tetragonal InPb2NbO6 [P4/mmm] by SevenNet-l3i5 (machine-learned potential) → atomic volume 14.4 Å3/atom